{"compound": "MoO₂Cl₂ on the 2×1 reconstructed Ge(100) surface terminated by one Cl per dimer atom", "system": "molecular adsorbate, areal density 0.78 nm⁻²", "method": "r2SCAN+rVV10", "surface preparation energy (distortion to the adsorption geometry) [eV]": 0.17, "adsorbate preparation energy [eV]": 0.03, "interaction energy of the strained adsorbate and surface in the distortion/interaction analysis [eV]": -0.62, "adsorption energy contribution from nonlocal vdW correlation [eV]": -0.36, "ΔZPE of adsorption [eV]": 0.02, "harmonic wavenumber of the highest-frequency adsorbate mode [1/cm]": 1028}
{"compound": "gas-phase reaction CoCp(CO) + SiH3NHSiH3 → CoH(N(SiH3)2)Cp(CO)", "system": "second reactant: a molecular model of an imide bridge; surface modeled: silicon nitride", "method": "ωB97X-D3(BJ)", "H···N distance for the cleaved bond in the product [angstrom]": 2.37, "H–N Mayer bond order in the product (broken bond)": 0.00, "r(Co–H) for the bond formed in the product [angstrom]": 1.45, "Co–H Mayer bond order in the product (new bond)": 0.83, "r(Co–N) for the bond formed in the product [angstrom]": 1.92, "Co–N Mayer bond order in the product (new bond)": 0.74}
{"compound": "HfO₂:Al (Pca2₁, Al on 12.5% of cation sites, 3.12% of O sites vacant for charge balance), dopants filling adjacent (010) cation planes in turn", "system": "σ = 0, Hf₂₈Al₄O₆₂ supercell", "method": "r2SCAN+rVV10", "crystal density [g/cm^3]": 9.724, "effective IR-active phonon frequency [1/cm]": 298}
{"compound": "amorphous SiOCN network in which 11% of the atoms are hydrogen (simulation cell Si₄₀O₄₀N₁₈C₁₀H₁₄)", "system": "reaction Si-O + H2 → Si-H + H-O of one molecule with one Si-O bond, at one 1.68 Å bond picked for a low transition state, with the attacked Si bonded to 2 O, 1 N and 1 C, and the leaving O to 2 Si at an angle of 153° to the bond", "method": "PBE0-D3(BJ) on r2SCAN+rVV10 geometries", "remark": "the glass is a bond-switching model", "computed electronic gap of the cell at k = 0 before the gas molecule enters [eV]": 6.46, "computed Γ–Γ gap of the periodic cell at the reactant-complex geometry [eV]": 6.54, "computed HOMO–LUMO gap of the transition-state cell at Γ [eV]": 6.53, "computed band gap Eg of the simulation cell (Γ point, product) [eV]": 6.49}
{"compound": "amorphous HfO2 with 6.7 OH per nm²", "system": "reaction O-H* + EtI → O-C2H5* + HI (EtI = iodoethane), 1.19 nm² cell, gas at 10 Pa", "method": "transition-state theory on HSE06-D3(BJ)//r2SCAN+rVV10", "remark": "r2SCAN+rVV10 missed its lab check on sticking probabilities; one patch of a glass that a learned potential made; the saddle may be that of another motion", "Arrhenius activation energy of the reaction from the adsorbed state at 250 °C [eV]": 1.27, "common logarithm of the forward reaction rate coefficient (per second, from the adsorbed state) at 250 °C": -0.2, "base-10 logarithm of the reverse rate coefficient in s⁻¹ at 250 °C": 6.2, "log10 of the reactive sticking coefficient at 250 °C": -7.6}
{"compound": "SF₆ on unpassivated InP(110)", "system": "coverage 0.68 per nm², reacted: split into SF3 (unbound), 2 × F (on In) and F (on P), 3 S-F bonds opened", "method": "rev-vdW-DF2//r2SCAN+rVV10", "remark": "the same calculation in r2SCAN+rVV10 missed its lab check; other products may be lower", "reactive adsorption energy from the gas (negative if exothermic) [eV]": -2.78}
{"compound": "the gas-phase ion-pair formation e⁻ + SnBrI3 → SnBrI2⁺ + I⁻ + e⁻", "method": "PBE0-D3(BJ)//ωB97X-D3(BJ)", "remark": "not checked against measurements", "thermochemical threshold Eth(0 K) [eV]": 7.19}
{"compound": "bcc Mo(100) with one adsorbed Cl atom per cell", "system": "159 Å² surface cell", "method": "LAK + Boltzmann transport", "remark": "the same calculation in r2SCAN missed its lab check; the bare face reconstructs in this cell", "diffuse scattering fraction 1 - p (0 for specular scattering)": 0.681, "excess resistivity × film thickness per surface, thick-film limit [μΩ cm nm]": 9.15, "diffuse surface scattering cross section per defect [Å²]": 7.6, "increase in ρt over the clean surface, normalized to 1 defect per nm² [μΩ cm nm]": 1.03}
{"compound": "α-Al2O3", "space_group": "R-3c", "system": "Ir on Al's site, net spin 3 μB at charge +3 and 2 μB at charge +2", "method": "HISS", "remark": "such barriers missed their lab check, and real ones can be far lower", "classical barrier to hole trapping by the defect in charge state +2, from configuration-coordinate curves [eV]": 0.08, "activation barrier for capture of a hole at charge +2, Marcus model [eV]": 0.08}
{"compound": "Rh₂Si", "space_group": "Pnma", "method": "RPBE", "remark": "not checked against measurements", "total Fermi surface area, summed over both spins [Å⁻²]": 21.8, "mean Fermi velocity vF [×10⁵ m/s]": 2.56, "Fermi-level DOS per atom [states/(eV atom)]": 0.891}
{"compound": "Lu₈Te", "space_group": "P6̄2m", "system": "r²SCAN geometry", "method": "r2SCAN with spin–orbit coupling", "G/A (ballistic) across (0001) [×10¹⁵ S/m²]": 0.531, "G/A (ballistic) across (101̄0) [×10¹⁵ S/m²]": 0.193, "G/A (ballistic) across (112̄0) [×10¹⁵ S/m²]": 0.193, "G/A (ballistic) across (101̄1) [×10¹⁵ S/m²]": 0.490}
{"compound": "Al₂LiPd", "space_group": "Fm3̄m", "system": "r²SCAN geometry", "method": "r2SCAN with spin–orbit coupling + Boltzmann transport with a constant relaxation time", "remark": "the same calculation in r2SCAN missed its lab check on Hall coefficients for a constant mean free path", "295 K ordinary Hall coeff. (low field, − for electrons, + for holes) [×10⁻¹⁰ m³/C]": 1.68}
{"compound": "Cl interstitial in amorphous In-Zn-O (In:Zn = 1:3)", "system": "where at charge -1 it settles as chloride, Cl forming 2.23 Å and 2.63 Å bonds to Zn, Fermi level at the bottom of the conduction band, ½Cl₂ as the reference state", "method": "HSE", "remark": "a learned potential made the glass; not checked against measurements; one site in one model", "charged-state formation energy (q = -1) [eV]": -0.17}
{"compound": "single Ru atom on free-standing pristine h-BN monolayer", "method": "r2SCAN+rVV10", "remark": "this method missed its lab check; the top is a crossing of two electronic states", "transition-state energy relative to the isolated atom, for passage through the sheet [eV]": 4.62, "saddle-point energy for Ru permeation through the sheet, relative to bulk Ru [eV]": 11.29}
{"compound": "the product complex of the gas-phase ligand exchange RhCl(CO)2 + Al(N(CH3)2)3 → Rh(N(CH3)2)(CO)2 + Al(N(CH3)2)2Cl", "system": "singlet", "method": "r2SCAN-D4//ωB97X-D3(BJ)", "remark": "not checked against measurements", "relative enthalpy at 298 K (vs. separated reactants) [kJ/mol]": -292.4}
{"compound": "otherwise H-passivated 4H-SiC(0001) surface with bilayer-high steps", "system": "reaction SiH3CH3(g) → SiH2CH3* + H* (dissociative adsorption; SiH2CH3 goes to the C atom and H to the Si atom) at an atom of a step's edge and a top atom bonded to it (bare C and bare Si), 2.62 nm² surface cell", "method": "rev-vdW-DF2//r2SCAN+rVV10", "remark": "r2SCAN+rVV10 missed its lab check on barriers", "surface reaction barrier from the adsorbed reactant, E_act [eV]": 0.27, "saddle-point energy relative to the separated reactants [eV]": -0.33, "activation energy of the reverse reaction [eV]": 2.15}